DFT results

At the r2SCAN meta-GGA level, OsMoWTi (space group F-43m) shows a formation energy per atom of -0.34 eV/atom.
At the r2SCAN meta-GGA level, Eu₂SiO₄ (space group P2₁) shows a formation energy per atom of -3.16 eV/atom.